DFT results

When the (11-20) surface of TlCdAsBr6 in P312, #149 (13.9 Å film) is calculated with r²SCAN+SOC (remark: doubtful: it includes the strain energy of another functional's geometry), the surface energy is 0.1 J/m2.

When the (100) surface of ZrTaC2 in P4/nmm (4.8 Å film) is calculated with GGA-PBEsol, the surface energy is 3.6 J/m2.